Computed values

Task: estimate the GGA-PBEsol result for PdNiSi (P3m1, #156) (+0.5% uniaxial deformation along [1-100]).
Answer: mean transverse normal strain -0.268 %

Task: estimate the LDA result for Pb2HgI6 (P3m1, #156).
Answer: volume per atom 37.4 A^3/atom

Q: What does GGA-PBE give for Y2GeSiO7 (Cm) (+1.5% uniaxial strain along [001])?
A: The conduction-band effective mass is 0.50 m0.

Task: estimate the LDA result for Ba2OI2 (Ibam, #72) (remark: without LO-TO splitting).
Answer: highest-frequency Γ mode without LO–TO splitting 396 cm⁻¹

Task: estimate the PET-OMAD-S (machine-learned potential) result for Pt3Zn3SiSn (Amm2, #38).
Answer: compression modulus 140 GPa

Q: What does PW91 give for Cd6Se5Te (R3, #146)?
A: The calculated VBM–CBM gap is 0.63 eV.

Task: estimate the PET-OMat-S (machine-learned potential) result for Co3NiB2 (Fmm2) (+0.75% uniaxial strain along [010]).
Answer: volume per atom 8.7 A^3/atom

Task: estimate the r²SCAN result for PtCuAl (F-43m, #216).
Answer: density of states within about 0.2 eV of the Fermi energy 0.347 states/eV per atom and mean Fermi velocity ⟨vF⟩ 8.941 10⁵ m/s

Q: What does HSE give for Al6Te7 (P21/m) (on the lattice of Al6Se7)?
A: The calculated VBM–CBM gap is 0.00 eV.

Q: What does SevenNet-l3i5 (machine-learned potential) give for HfZr2N3 (P-3m1, #164) (-1% isotropic strain within the (0001) plane)?
A: The E_strain is 3.105 meV atom⁻¹ and the half-trace of the in-plane stress tensor (compression negative) is -4.158 GPa.

Task: estimate the LDA result for ordered Mg0.5Zn0.5O (P3m1, #156) (ordering with P3m1 symmetry, 38% of pairs unlike).
Answer: volume per atom 11.6 A^3/atom

Q: What does GGA-PBEsol give for CdTe (remark: doubtful)?
A: The average electronic part of the relative permittivity is 9.521 and the n_avg (long-wavelength limit, mean over directions) is 3.086.
Experiment gives it an electronic permittivity of 7.3 (single crystal, 293 K, polished on cloth, infrared reflectivity) and a refractive index of 2.75 (zincblende, at 1400 nm, 300 K).